{"formula": "InGaZnO4", "sg": "P2/m", "case": "Al on Ga's site next to Si on Ga's site, an ordered alloy", "xc": "HSE06", "remark": "shallow levels aren't counted", "only stable charge state [e]": 1}
{"formula": "β-Ga₂O₃", "sg": "#12", "case": "Ge-In pair (Ge_Ga–In_Ga)", "xc": "HSE06", "remark": "shallow levels aren't counted", "only stable charge state [e]": 1}
{"formula": "wurtzite ZnO", "sg": "#186", "case": "Cl substitutional on O (Cl_O)", "xc": "HSE06", "remark": "shallow levels aren't counted", "only stable charge state [e]": 1}
{"formula": "diamond-cubic Ge", "sg": "#227", "case": "Al-P pair (Al_Ge–P_Ge)", "xc": "HSE06", "remark": "shallow levels aren't counted", "only stable charge state [e]": 0}
{"formula": "diamond cubic Si", "sg": "Fd-3m", "case": "interstitial Na", "xc": "HSE06", "remark": "shallow levels aren't counted", "only stable charge state [e]": 1}
{"formula": "wurtzite GaN", "case": "P-Si pair (P_N–Si_Ga)", "xc": "HSE06", "remark": "shallow levels aren't counted", "only stable charge state [e]": 1}
{"formula": "c-BAs", "case": "Si substitutional on As (Si_As)", "xc": "HSE06", "remark": "shallow levels aren't counted", "only stable charge state [e]": -1}
{"formula": "zinc-blende SiGe", "sg": "#216", "case": "Sb substitutional on Si (Sb_Si), an ordered alloy", "xc": "HSE06", "remark": "shallow levels aren't counted", "only stable charge state [e]": 1}
{"formula": "cubic GaSb", "case": "Be-Zn pair (Be_Ga–Zn_Ga)", "xc": "HSE06", "remark": "shallow levels aren't counted", "only stable charge state [e]": -2}